[ωB97M-V/SMD//B3LYP-D4] the aqueous cleavage of the Si-H bond of Si(GeH3)(OH)2-H (a cluster model of SiGe) by F⁻, 3 further explicit waters, etchant at 1 mol/L, associative path (remark: this method missed its lab check): gas-phase electronic part of the Gibbs energy barrier at 25 °C = -57.1 kJ/mol, continuum solvation part of the Gibbs energy barrier at 25 °C = 72.1 kJ/mol, zero-point part of the Gibbs energy barrier at 25 °C = -3.4 kJ/mol, thermal enthalpy part of the Gibbs energy barrier at 25 °C = -3.6 kJ/mol, entropic (-TΔS) part of the Gibbs energy barrier at 25 °C = 61.1 kJ/mol
[transition-state theory with Eckart tunneling on ωB97M-V//ωB97X-D3(BJ)] abstraction ZnCl₂(g) + SiH₃(g) → ZnCl(g) + SiH₃Cl(g): log10 of the rate constant in cm³ molecule⁻¹ s⁻¹ (100 °C, high-pressure limit) = -13.6, log10 of the rate constant in cm³ molecule⁻¹ s⁻¹ (200 °C, high-pressure limit) = -13.3, log10 of the rate constant in cm³ molecule⁻¹ s⁻¹ (300 °C, high-pressure limit) = -13.1, log10 of the rate constant in cm³ molecule⁻¹ s⁻¹ (400 °C, high-pressure limit) = -12.9
[r2SCAN] Y-doped wurtzite GaN with Y on 16.7% of cation sites, stress-free, one quasi-random Ga40Y8N48 cell (remark: not checked against measurements): electromechanical coupling kt² = 5.0 %
[r2SCAN] a-InGaZnO (In:Ga:Zn = 1:4:1) with one O atom replaced by Cl, at an O site originally bonded to Ga at 1.82 Å, Zn at 1.96 Å, In at 2.08 Å, Fermi level at the conduction band minimum, against ½Cl2 and ½O2 (remark: a learned potential made the glass; not checked against measurements; one site in one model): formation energy (charge +1) = 1.84 eV
[r2SCAN] a-In–Ga–Zn–O with cation ratio In:Ga:Zn = 1:3:6, O atom (bonded to 1 In, 1 Ga and 2 Zn; to 1 In, 1 Ga and 1 Zn without the defect; 2.70 Å from the defect) at an O vacancy holding two H (charge 0; as two H on metals; the missing O was bonded to 1 In, 1 Ga and 2 Zn; nearest metals Ga at 1.8 Å, Zn at 1.8 Å, Zn at 2.5 Å, In at 2.9 Å and Zn at 3.5 Å) (remark: not checked against measurements; a learned potential made the glass; includes a lasting rearrangement of the glass; with the core hole its sign may differ): initial-state O 1s binding-energy shift (relative to its element's mean in the defect-free film) = 0.12 eV, initial-state O 1s binding-energy shift (relative to the same atom without the defect) = 0.13 eV
[CCSD(T)//PBE0-D3(BJ)] gas-phase reaction cyclo[C(CH2CH3)CH2CH2CH2CH2CH] → cyclo[C(CH2CH3)CHCH2CH2CHCH] + H2 (remark: not checked against measurements): reaction enthalpy at 298 K = 112.3 kJ/mol
[a collision-limit estimate on ωB97M-V//PBE0-D3(BJ)] the gas-phase reaction NiCp2 → NiCp + Cp (remark: not checked against measurements; unsure, as CCSD(T) disagrees): log10 of an upper bound on the high-pressure rate constant in s⁻¹ (200 °C) = -16.4, log10 of an upper bound on the high-pressure rate constant in s⁻¹ (300 °C) = -10.0, log10 of an upper bound on the high-pressure rate constant in s⁻¹ (400 °C) = -5.5
[PBEsol] bare silicon (001) surface with a 2×1 reconstruction, band of the scissor of SiH2 bonded to two Si (one mode per cell) at the reacting site after the step SiH2(g) → SiH2* (at the two atoms of one dimer (bare Si and bare Si)), 2.4 nm² cell (remark: the product may have lower forms): harmonic wavenumber = 829 cm-1
[PBE0-D3(BJ)] gas-phase reaction MgCl(NHtBu) → MgCl + NHtBu (remark: not checked against measurements): bond dissociation enthalpy at 298 K = 302.3 kJ/mol, reaction entropy at 298 K and 1 bar = 161 J/(mol K)
[CCSD(T)//ωB97X-D3(BJ)] gaseous HSO2, name: hydridodioxosulfur: adiabatic electron affinity = 2.57 eV
[r2SCAN + a wind-force scattering model] AlAu (P2₁/m), jump of one host Au atom into a neighboring Au vacancy, 2.96 Å jump with fractional vector 0.38, -0.5, 0.04, from the 2e Au site whose nearest neighbor is Al at 2.61 Å to an equivalent one, cell with β = 92° (remark: this method missed its lab check): electron-wind coefficient K, the wind's effective charge times the resistivity (negative if pushed along the electron flow) (current along the jump) = -268 μΩ cm
[r2SCAN] amorphous In-Ga-Zn oxide (In:Ga:Zn = 3:1:1), O atom (neighbours Ga at 1.85 Å (which has 3 O), Zn at 2.03 Å (5 O), In at 2.26 Å (6 O), In at 2.33 Å (5 O); 2.81 Å from the defect) at an O vacancy holding one H (charge +1; as H on metal; the missing O was bonded to 2 In, 1 Ga and 1 Zn; nearest metals Ga at 1.9 Å, In at 2.4 Å, In at 2.5 Å, Zn at 2.6 Å and In at 3.4 Å) (remark: such values missed their lab check; a learned potential made the glass): quadrupole coupling C_Q of ¹⁷O = -3.42 MHz, field-gradient asymmetry η = 0.58
[rev-vdW-DF2] reaction 13 NiSi(s) + Ni(CO)4(g) → 7 Ni2Si(s) + 2 SiO2(s) + 4 SiC(s) (remark: this method missed its lab check, putting depositions too far uphill): electronic reaction energy = -12.35 eV, reaction free energy with each gas at 1 bar (200 °C) = -10.61 eV, reaction free energy with each gas at 1 bar (300 °C) = -10.28 eV, reaction free energy with each gas at 1 bar (400 °C) = -9.92 eV
[a mean-field microkinetic model on optB88-vdW//rev-vdW-DF2 (worse than guessing on published processes)] thermal ALD of Mo on Mo(321) from Mo(CO)6, then HCOOH, doses: 10 Pa for 2 s then 100 Pa for 10 s, with 5 s purges (remark: this model missed its lab check; every site acts as a step edge in the model; the model has no sink for the precursor's carbon, so any that stays limits growth; saturation is unsure, as dense layers rebuild the surface; no growth of Mo, with solid C favoured; that may be false, as this functional puts deposition too far uphill; the precursor alone deposits more if its residues can form a compound): net Mo growth per cycle (100 °C) = 0.00 atoms/nm², net Mo growth per cycle (200 °C) = 0.00 atoms/nm²
[PBEsol at r2SCAN's lattice] β-Ga2O3 (C2/m), vacancy of Ga next to interstitial H, charge -1, at a 4-fold site of Ga, Cs symmetry, local vibrational mode: the 2nd highest of 2, a bend or wag of H across its bond to O: harmonic wavenumber = 874 cm-1
[PBEsol] HfO₂ in the orthorhombic Pbcn structure, clamped to the polar phase's (101) plane at +2% biaxial strain, in its own lowest orientation (remark: not checked against measurements): energy relative to the polar Pca21 film = 49.4 meV per formula unit